Simulation summary

- Ge3Mg2O8 in C2/m, #12, neutral Vac_O defect: r2SCAN ΔM_tot per vacancy 0.00 Bohr magnetons
- monoclinic AgS2Sb in C2/c, #15: HSE06 computed minimum direct band gap 2.14 eV; vs expt.: band gap 1.7 eV (miargyrite)
- wurtzite GaP in P63mc: r2SCAN bulk modulus K 87 GPa; vs expt.: GaP (zincblende, F-43m): bulk modulus 87.4 GPa (EXAFS)
- Hf3O8Si in P-43m, #215: r2SCAN surface oxygen vacancy formation energy 5.53 eV